Calculated properties

We ran r2SCAN on an O atom (bonded to 2 In and 2 Zn; 3.62 Å from the defect) at an O vacancy (charge 0; the missing O was bonded to 3 In; nearest metals In at 1.7 Å, In at 2.1 Å, In at 2.4 Å, Ga at 2.9 Å and Ga at 3.5 Å) in amorphous InGaZnO4 quenched at 3 K/ps (remark: such values missed their lab check; a learned potential made the glass; the sign means little, as η is near 1) and found that its oxygen-17 quadrupolar coupling C_Q is 2.68 MHz and its asymmetry parameter η of the electric field gradient tensor is 0.90.

When the reaction Ta((CH3)3CNH)(NH2)* → Ta((CH3)3CNH)(NH)* + H* on N-terminated ε-TaN(10-11) is calculated with optB88-vdW//rev-vdW-DF2 (remark: this method puts whole depositions too far uphill), the ΔE_r (each adsorbed species calculated separately) is -0.97 eV.